Computed values

We ran DFT-HSE06 on an oxygen–aluminum defect pair (O$_{\mathrm{C}}$–Al$_{\mathrm{C}}$) in cubic diamond (carbon) (charge -2, spin 1/2, about C1 symmetry, nucleus: C with 4 C at 1.53 to 1.55 Å, 2.31 Å from the atom with the most spin) and found that its principal ¹³C hyperfine coupling constant of smallest magnitude is 53.4 MHz, its principal ¹³C hyperfine coupling constant of intermediate magnitude is 53.5 MHz, its largest-magnitude principal component of the carbon-13 HFC tensor is 68.0 MHz and its core contribution to A$_{iso}$(¹³C) is -3.70 MHz.